With r2SCAN, we obtain for SnGe2Si7C2 [No. 8] (remark: doubtful: the cell and its end members may not have kept one structure) an energy of mixing from Ge3Si7C2 and Sn3Si7C2 in the Cm structure of 10.45 meV/atom.